Calculated properties

With r2SCAN, we obtain for an O atom (bonded to 1 In, 1 Ga and 1 Zn; 3.16 Å from the defect) at interstitial H (charge -1; as H on metal; nearest metals Zn at 1.6 Å, Zn at 1.7 Å, Ga at 2.5 Å, Ga at 2.8 Å and In at 3.5 Å) in amorphous InGaZnO4 (a-InGaZnO4) (remark: not checked against measurements; a learned potential made the glass; usually not the lowest form at this charge; includes a lasting rearrangement of the glass; without the cell's charged background, about 0.2 eV higher per unit of positive charge; with the core hole its sign may differ) an initial-state O 1s core-level binding energy shift relative to the O average in the defect-free film of 0.04 eV and an initial-state oxygen 1s core-electron binding energy minus that of the same atom without the defect of 0.05 eV.
With HSE06, we obtain for a Si atom (bonded to 4 O at 1.59 to 1.63 Å; 2.7 Å from the defect's centre; 2.2 Å into the amorphous SiO2 from the interface) at an O vacancy (charge +2; 3.0 Å into the amorphous SiO2 from the interface) in a stack of amorphous SiO2/amorphous InGaZnO4 heterostructure (remark: one small model of the interface; includes a wider rearrangement of the stack; atoms move off their sites) a silicon partial atomic charge (IAO scheme, ground state) of 1.84 e.
With PBEsol, we obtain for Sn-doped polar orthorhombic ZrO2 (Pca2₁) with Sn on 6.25% of cation sites (mechanically free, single Zr30Sn2O64 SQS, monodomain, long axis as 1, polarization as 3, sign of P taken from the fluorite reference) (remark: not checked against measurements) an elastic tensor component C44 of 81 GPa, an elastic tensor component C55 of 78 GPa and an elastic tensor component C66 of 117 GPa.
Calculations on Si-doped GaAs (F-43m, 3.4×10²⁰ cm⁻³, 1.56% of Ga sites substituted) (periodic charge-neutral doping, pristine r2SCAN lattice constants, SOC not included) with LAK on r²SCAN geometries (remark: the same calculation in HSE06 missed its lab check; the sampled k-points may miss some valleys) yield a Fermi energy measured from the top of the valence band of 1.868 eV, an optical band gap widening of 0.497 eV, an electron optical mass of 0.192 m0 and an unscreened plasma energy ħω_p of 1.57 eV.
With rev-vdW-DF2, we obtain for the N(CH3)2 adlayer on the Mo/Si-terminated (110) surface of tetragonal MoSi2 (lateral cell area: 1.25 nm²) (remark: not checked against measurements) an average formation energy ΔE_form per adsorbed species at 5.6 adsorbates/nm², with gaseous CH4, NH3 and H2 as references of 1.58 eV.
Calculations on the band of the symmetric C-H stretch of CH3 bonded to Si (one mode per cell) at the reacting site after the step SiH3CH3(g) → SiH2CH3* + H* (at two bonded surface atoms (bare Si and bare Si)) on otherwise hydrogen-covered silicon (110) face (A_cell = 1.3 nm²) with r²SCAN+rVV10 (remark: the product may have lower forms) yield a mean bond distance of the stretching bonds of 1.093 Å and an axial component of the bond's Cartesian interatomic force constant of 30.4 eV/Å².
With r²SCAN+rVV10, we obtain for the reaction O-H* + RuO4 → O-RuO3(OH)* on OH/4H-SiC(0001) (one OH on every first-layer Si) (slab cell with a surface area of 0.98 nm²) (remark: on the hexagonally stacked one of this polytype's two terraces; the path was followed in a higher electronic state) a newly formed H-O bond length in the product of 0.98 Å and a newly formed Ru-O bond length in the product of 2.06 Å.
With r²SCAN+rVV10//rev-vdW-DF2, we obtain for the elementary step MoCl2(ads) + H(ads) → MoCl(ads) + HCl(ads) on the Si-terminated (110) surface of Mo5Si3 (remark: the same calculation in rev-vdW-DF2 missed its lab check; only an estimate, as no saddle converged) an ETS − EIS, with the reactants adsorbed separately as the initial state of 2.38 eV.